Computed values

We ran a mean-field microkinetic model on rev-vdW-DF2 (worse than guessing on published processes) on Ir deposition on an Ir(111) substrate by thermal ALD with sequential exposures to IrCl(CO)3 and then H2O2 (doses: 10 Pa for 2 s then 100 Pa for 10 s, with 5 s purges) (remark: this model missed its lab check; the model has no sink for the precursor's carbon, so any that stays limits growth; by-products leave only because the model's crowding weakens their binding; unlimited, CVD-like growth from an endless supply of gas) and found that its net growth per cycle (GPC) of Ir at 300 °C is 46 atoms/nm². We ran rev-vdW-DF2 on the reaction Mo(PhMe)2* + O* → Mo(cyclo[C(CH2)CHCHCHCHCH])(PhMe)* + OH* on Mo(110) (remark: this method missed its lab check) and found that its activation energy relative to the separately adsorbed reactants is 1.22 eV. When the gas-phase reaction As(SH)3 → As(SH)2 + SH is calculated with ωB97M-V//PBE0-D3(BJ) (remark: not checked against measurements), the bond strength as the dissociation enthalpy at T = 298 K is 238.4 kJ mol⁻¹, the reaction Gibbs free energy at 298 K and 1 bar is 191 kJ mol⁻¹, the reaction Gibbs free energy at 500 K and 1 bar is 159 kJ mol⁻¹ and the reaction Gibbs free energy at 700 K and 1 bar is 127 kJ mol⁻¹. When silicon on Sc sites in the Al3Sc(111) / N-terminated WC-type TaN(0001) coincidence interface (A = 0.87 nm² per solute, coincidence lattice of 1:4 surface meshes, azimuthal rotation 0°, TaN strained by -1.6% and -1.6%) is calculated with r²SCAN (remark: not checked against measurements; an idealized interface, with no sites tried inside the TaN; the conductor would break within itself first; the fracture surfaces are metastable), the free surface segregation energy, bulk Al3Sc substitutional site → Al3Sc fracture surface (negative when surface-bound) is -0.99 eV. We ran RPBE on r2SCAN geometries on the recoil ejection of Cl from the surface of Cl/Si(111) with one Cl atop every surface Si atom (primary knock-on atom Cl in the topmost position, 1 Cl–Si bond to the slab, directed along the normal toward vacuum, 1.15 nm² cell, 0 K) (remark: the same calculation in r2SCAN missed its lab check on differences between elements' cohesive energies) and found that its energy to remove a neutral Cl atom to infinity without relaxation is 3.68 eV. When an N atom (in C6H16HfN2; bonded to 2 C and Hf) of the adsorbed product of the step O-H* + O-Hf(NEtMe)3* → (O)2Hf(NEtMe)2* + HNEtMe (earlier: Hf(NEtMe)4 binds at O-H and loses NEtMe as HNEtMe) on (001)-oriented monoclinic HfO2 after surface hydroxylation (7.6 × 10¹⁴ OH/cm² in bridging sites) (adsorbate coverage of 0.95 per nm²) is calculated with r2SCAN ΔSCF on r2SCAN+rVV10 geometries (remark: its lab check passed, but had no case like this; the product may have lower forms), the N 1s core-electron binding energy (CEBE) from the adsorbate-free substrate's vacuum level on a scale anchored to one measured line is 402.65 eV. We ran r2SCAN-D4//ωB97X-D3(BJ) on the product complex of the gas-phase ligand exchange Rh(C2H4)2(acac) + BH3 → RhH(C2H4)2 + BH2OC(CH3)(CHC(CH3)(O)) (singlet; acac: acetylacetonate) (remark: not checked against measurements) and found that its H_rel (298 K, separated reactants as zero) is -123.9 kJ mol⁻¹. When a free-standing fluorite (Fm-3m) CeO2(111) slab with 5 cation layers (after adsorption of 1 H2O per 51 Å² on each of the two surfaces) is calculated with r2SCAN+rVV10 (remark: not checked against measurements), the average bond length d_avg in cation layer 1 from the surface (mean of both sides of the slab) is 2.348 Å, the average bond length d_avg in cation layer 2 from the surface (mean of both sides of the slab) is 2.349 Å and the average bond length d_avg in cation layer 3 from the surface (mean of both sides of the slab) is 2.351 Å. When the 11 O atoms (those within 4 Å of the defect) at an O vacancy holding one H (charge -1; as H on metal; the missing O was bonded to 2 Ga and 1 Zn; nearest metals Ga at 1.6 Å, Zn at 2.0 Å, In at 3.0 Å, Zn at 3.2 Å and Zn at 3.4 Å) in amorphous In-Ga-Zn oxide (In:Ga:Zn = 1:1:2) is calculated with r²SCAN (remark: not checked against measurements; a learned potential made the glass; it may ionize in a larger cell; metals trap two of the electrons, and in HSE06 such forms are almost never as stable as charge +1; includes a lasting rearrangement of the glass; without the cell's charged background, about 0.2 eV higher per unit of positive charge), the mean initial-state O 1s core-level shift (CLS) in binding energy vs. the same atoms without the defect is -0.03 eV. When Pt2Al3 (space group P-3m1) (geometry optimized at the r²SCAN level) is calculated with LAK + Boltzmann transport with a constant mean free path (remark: not checked against measurements), the transverse orbital magnetoresistance Δρ/ρ at Bλ = 100 T nm (averaged over three axes) is 0.50 %, the transverse orbital magnetoresistance Δρ/ρ at Bλ = 1000 T nm (averaged over three axes) is 16 %, the three-axis-averaged longitudinal orbital magnetoresistance at Bλ = 100 T·nm is 0.20 % and the three-axis-averaged longitudinal orbital magnetoresistance at Bλ = 1000 T·nm is 5.0 %. When the aqueous oxidation of the Si-C bond of Si(OSiH3)3-CH3 (a cluster model of a low-k organosilicate) by H2O2 with F⁻ (3 additional explicit water molecules, 1 M preassociated etchant, stepwise oxidation) is calculated with ωB97M-V/C-PCM//B3LYP-D4 (remark: this method missed its lab check; the change with temperature is unreliable), the log10(k_Eyring/s⁻¹) per bond at 80 °C with 1 mol/L pre-associated etchant is -12.6. We ran transition-state theory on r2SCAN+rVV10 on (cyclopentadienyl)tris(dimethylamido)hafnium adsorbed on a full inhibitor layer of diethyl sulfide (bound by Et2S → C2H5S* + C2H5*; 2.7 per nm²) on bare tungsten(110) (1.48 nm² of surface per supercell) (remark: not checked against measurements; with estimated vibrations) and found that its Arrhenius desorption activation energy of the intact molecule at 250 °C is 0.67 eV, its log10 of the pre-exponential for desorption of the adsorbed molecule without reaction, in s⁻¹, at 250 °C is 19.1, its lg(k_des/s⁻¹), molecular desorption, T = 150 °C is 11.1 and its lg(k_des/s⁻¹), molecular desorption, T = 250 °C is 12.7. We ran r2SCAN+rVV10 on rock salt GaN with Zn on 4.17% of the cation sites and O on 4.17% of the anion sites (stress-free, one quasi-random Ga46Zn2N46O2 cell) and found that its ECN(O) is 5.9 and its average length of bonds to O is 2.156 Å. We ran RPBE//r2SCAN+rVV10 on the reaction O-MoCl4* + HCOOH → O-MoCl3(O2CH)* + HCl (co-reactant's ligand exchange; following O-H* + MoCl5 → O-MoCl4* + HCl; the grafted Mo is bonded to one O of the surface) on hydroxylated (101) surface of α-cristobalite SiO2, 4.9 OH nm⁻², all single silanols (slab model with a 1.63 nm² lateral cell) (remark: not checked against measurements; includes a rearrangement after desorption) and found that its ΔE_des of the gaseous product is -0.49 eV. We ran HSE06 on r2SCAN+rVV10 geometries on C-substituted Hf0.5Zr0.5O2 with the tetragonal P42/nmc structure and an C cation fraction of 3.12% (unstressed, disorder represented by a single Zr16Hf15CO64 quasirandom cell) (remark: the same calculation in r2SCAN+rVV10 missed its lab check; the tetragonal cell is distorted, and is tetragonal only on average) and found that its ΔE vs. Pca2_1 is 37.1 meV per formula unit. We ran DD-PBE0 on Cl on O's site in amorphous In-Ga-Zn oxide (In:Ga:Zn = 10:1:1) (mean over sites) (remark: a learned potential made the glass; not checked against measurements; some sites trap no further electrons; some of its traps are shallow in r2SCAN, and may ionise in a larger cell) and found that its (+1/-1) transition level below the conduction band is -0.56 eV. When the first intermediate in the aqueous cleavage of the Si-N bond of Si(NHSiH3)3-NH2 (a cluster model of silicon nitride) by F⁻ (3 further explicit waters, etchant at 1 mol/L, associative path; at this point: adduct) is calculated with ωB97M-V/SMD//B3LYP-D4, the Si-N WBO (bond to leaving group) is 0.62, the q_IAO(central Si) is 1.72 e, the IAO atomic charge on the departing N atom is -0.98 e and the Wiberg bond order (WBO) of the new silicon–fluorine bond is 0.35. When an N atom (bonded to N, and to Ru of the surface) of intact adsorbed N2 on bare Ru(0001) (coverage 0.99 per nm²) is calculated with r2SCAN ΔSCF on r2SCAN+rVV10 geometries (remark: not checked against measurements), the N 1s binding energy shift relative to N bonded to N in gas-phase N2, after adding the work function of the adsorbate-free surface is -4.51 eV, the N 1s BE shift due to initial-state effects (reference: N attached to one N in an isolated N2 molecule, after addition of the work function of the surface without adsorbate) is 1.00 eV and the final-state relaxation contribution to the N 1s chemical shift referenced to N bonded to N in the free N2 molecule with the pre-adsorption surface work function added is -5.51 eV. When the B–Hg pair (neutral atoms, isolated) (sign convention: + for a positive Hg end, state: lowest found) is calculated with scalar-relativistic r2SCAN, the μ at 1.8 Å separation is 1.70 D, the μ at 2 Å separation is 1.66 D and the μ at 2.2 Å separation is 1.57 D. We ran r²SCAN on Fe solute atom at an Cd lattice site near the I2 SF on (0001) of cadmium(II) selenide (CdSe) (space group P63mc) (in the q = +1 charge state) (remark: not checked against measurements) and found that its dopant segregation energy at the site closest to the fault plane, taken from the side of the polar fault with the lower dopant energy, negative values meaning segregation is favored is 0.027 eV and its dopant segregation energy at the most favorable site near the fault, taken from the side of the polar fault with the lower dopant energy, negative values meaning segregation is favored is 0.007 eV. When a C atom (bonded to 3 H and Si; one of 3 alike) of intact adsorbed SiMe3(OEt) on bare TiN (100) substrate (adsorbate coverage of 0.86 per nm²) is calculated with RPBE ΔSCF on r2SCAN+rVV10 geometries (remark: not checked against measurements; the hole is probably overscreened in this small cell), the core-level C 1s binding-energy shift (relative to C bonded to 3 H and Si in gaseous SiMe3(OEt), after adding the adsorbate-free surface's work function) is -1.50 eV. When the Si-O bond-breaking reaction in wet etching of borosilicate glass (modeled as a SiF3-OB(OH)2 cluster) by aqueous HF (3 additional explicit water molecules, 1 M etchant, associative mechanism) is calculated with r2SCAN-D4/SMD//B3LYP-D4 (remark: this method missed its lab check), the Gibbs free energy of activation ΔG‡ at 25 °C for the greatest climb from the reactants or any previously reached minimum is 27.2 kJ mol⁻¹ and the base-10 logarithm of the per-bond Eyring rate in s⁻¹ at 25 °C and an etchant concentration of 1 mol L⁻¹ is 8.0. We ran PBE0-D3(BJ) on r2SCAN+rVV10 geometries on one CO molecule in low-k organosilicate glass (SiCOH) with a 1:3 CH3:Si ratio (Si30C10O55H30 supercell) (lowest-energy site in one cell, centered 3.03 Å from the nearest atom of the pristine glass, shortest contact C–H 2.91 Å) (remark: not checked against measurements; the glass is a bond-switching model) and found that its E(host + dissolved gas) − E(host) − E(free gas) is -0.25 eV. When an O atom (bonded to 1 In and 3 Zn; 3.04 Å from the defect) at an O vacancy (charge +2; the missing O was bonded to 1 Ga and 2 Zn; nearest metals Ga at 2.5 Å, Zn at 2.8 Å, Zn at 2.9 Å, In at 3.0 Å and Ga at 3.7 Å) in InGaZnO4 (amorphous, low density, 4.75 g/cm³) is calculated with LAK on r2SCAN geometries (remark: such values missed their lab check; a learned potential made the glass), the ¹⁷O quadrupolar coupling constant C_Q is -2.37 MHz.